Calculations on F$_3$K$_2$MoNaO$_3$ [R3] with r2SCAN+rVV10 yield a bulk modulus K of 53 GPa. Calculations on Ba$_2$AuAs (barium gold arsenide) [R$\bar{3}$m] with r2SCAN+rVV10 yield a bulk modulus K of 29 GPa. Calculations on La$_4$Sb$_3$ (lanthanum antimonide) [I4/mmm] with DFT (PBEsol) yield a bulk modulus K of 55 GPa. Calculations on MnAs$_2$ (manganese arsenide) [I2$_1$2$_1$2$_1$] with DFT (r2SCAN) yield a bulk modulus K of 40 GPa. Calculations on DyInI3Br [P21/c] with r2SCAN+rVV10 yield a bulk modulus K of 13 GPa. Calculations on Al$_6$As$_{10}$Ga$_3$LiSn [R3m] with DFT (r2SCAN) yield a bulk modulus K of 62 GPa. With r2SCAN+rVV10, we obtain for the In-Bi compound InBi$_2$ [P$\bar{3}$m1] a bulk modulus K of 48 GPa. Calculations on the Cu-Ga compound Cu$_3$Ga [I4/mmm] with DFT (PBEsol) yield a bulk modulus K of 152 GPa. Calculations on MoO$_5$S [P4/n] with r2SCAN+U yield a bulk modulus K of 74 GPa. With DFT (r2SCAN), we obtain for CHfN$_2$Nb$_2$ [P$\bar{3}$m1] a bulk modulus K of 278 GPa. With DFT (PBEsol), we obtain for orthorhombic IrSi a bulk modulus K of 233 GPa. With r2SCAN+rVV10, we obtain for CdZn$_3$Se$_4$ (cadmium zinc selenide) [I$\bar{4}$2m] a bulk modulus K of 64 GPa.